First-principles data

TaNbP2 (Pmm2), Pmm2 order with 12% unlike pairs | PET-OMAD-S (machine-learned potential) | E<sub>rel</sub> (reference: Pmm2 ordering, 25% unlike pairs) 0.852 meV/atom